Calculated properties

Crystal	Symmetry	Method	Remark	low-frequency dielectric constant
hexagonal IrKTe2	P6_3/mmc, #194	PBEsol	doubtful	15.5
2H delafossite AgAlO2	-	PBEsol	-	10.8